| crystal | space group | theory | hyperbolic bandwidth [eV] | avg. Im ε_inter for λ from 800 to 2500 nm |
|---|---|---|---|---|
| tetragonal LaNiCuAl2 | P4/nmm | r2SCAN meta-GGA | 0.00 | 37 |
| trigonal Cs3Tl2AgBr9 | P-3m1 | r2SCAN+rVV10 | 0.14 | 2.7 |
| tetragonal Mg6RhZn | I4/mmm | r2SCAN meta-GGA | 0.00 | 42 |
| tetragonal La3ZnN | P4/mbm | r2SCAN+rVV10 | 0.00 | 30 |
| monoclinic Ca2PtGa2 | C2/m | r2SCAN meta-GGA | 0.00 | 33 |
| tetragonal Tl8Pb | I4/mmm | r2SCAN meta-GGA | 0.00 | 32 |
| rhombohedral V3Mo4 | R-3 | r2SCAN meta-GGA | 0.00 | 36 |
| Ni3Sb2 | Ibam | r2SCAN meta-GGA | 0.00 | 47 |
| orthorhombic Y3Rh2Ga3 | Cmcm | r2SCAN meta-GGA | 0.00 | 36 |
| tetragonal Sr2Rh3PtGa4 | P-4m2 | r2SCAN meta-GGA | 0.00 | 45 |
| Ca3ZnAl4 | Pmmn | r2SCAN meta-GGA | 0.02 | 27 |
| rhombohedral La8RhIr3Au4 | R-3m | r2SCAN meta-GGA | 0.00 | 24 |
| tetragonal BaYB12 | P4/mmm | r2SCAN meta-GGA | 0.06 | 5.4 |
| YMg3Au4 | P4/mmm | r2SCAN meta-GGA | 0.00 | 34 |
| SrMgIn4 | Immm | r2SCAN meta-GGA | 0.00 | 34 |
| tetragonal YAg2Ge2 | I4/mmm | r2SCAN meta-GGA | 0.00 | 32 |